Calculated properties

compound & space group & case & functional & remark & result & lab value \\
\hline
In₂GaAlP₄ & P4̄m2, no. 115 & +0.5% equibiaxial strain in (001) & DFT-PBEsol & - & effective mass of electrons 0.12 m_0 & - \\
Sr₂HfSnO₆ & C2/m, no. 12 & - & DFT-PBE & doubtful: it includes the strain energy of another functional's geometry & heat of formation -2.79 eV atom⁻¹ & - \\
TiTaO₄ & P4̄m2, no. 115 & in the ScTaO₄ lattice & DFT-PBE & - & mean density of states in a window of roughly ±0.2 eV centred on E_F 0.700 states/eV per atom; electron spin polarization in an energy window around E_F 84.52 %; maximum local spin moment 0.687 Bohr magnetons & - \\
tetragonal perovskite PbVO₃ & - & - & SCAN & - & magnetic moment 0.00 μ_B/atom & - \\
TaCo & Pm3̄m, no. 221 & - & DFT-PBEsol & not the ground state & average Fermi velocity 2.564 10⁵ m/s; electron spin polarization in an energy window around E_F -3.13 %; second-order elastic constant C44 69.07 GPa; maximum local spin moment 1.296 Bohr magnetons & - \\
ZnC₂Se₂ & Pc, no. 7 & at 4 GPa & DFT-PBEsol & - & mean atomic volume 14.2 A^3/atom & - \\
AgCu5Sn2 & Pm & -1% biaxial strain in the (010) plane & DFT-PBEsol & - & E_strained − E_unstrained 1.235 meV atom⁻¹; average of the two in-plane principal stresses (tension taken as positive) -1.369 GPa & - \\
V₆PdSi & Pm3̄, no. 200 & - & MACE-MPA-0 (machine-learned potential) & - & heat of formation -0.30 eV atom⁻¹ & - \\
GaAl₃As₄ & Pm, no. 6 & +2.25% shear deformation between [001] and [100] & HSE06@PBE & - & theoretical E_g^dir 1.719 eV & unstrained Ga0.25Al0.75As (alloy, F-43m): smallest direct gap 2.42 eV (300 K, Schottky barrier photoresponse) \\
Pb2HfTiO6 & P4mm & - & SCAN & - & effective mass of electrons 0.87 m_0 & - \\
SnMoSe₂Te₂ & - & ultrathin sheet & DFT-PBEsol & - & work function 5.12 eV & - \\
ZrTi₃Si₄ & Cc, no. 9 & - & DFT-r2SCAN & - & mean density of states in a window of roughly ±0.4 eV centred on E_F 0.362 states/eV per atom & - \\
ScIrPd & Imma & - & MACE-MPA-0 (machine-learned potential) & - & heat of formation -0.66 eV atom⁻¹ & - \\
IrRh & Pmmm & - & DFT-r2SCAN & - & unit-cell edge length a 2.707 Å; lattice parameter b 3.831 Å; c lattice constant 8.116 Å; density 17.47 g/cc; average nearest-neighbor distance 2.699 Å & - \\
CrSi2-type HfSn₂ & - & - & DFT-r2SCAN & - & mean density of states in a window of roughly ±0.2 eV centred on E_F 0.382 states/eV per atom & - \\
InSbS₃ & - & ultrathin sheet & HSE06@PBE & - & theoretical electronic band gap 2.09 eV & - \\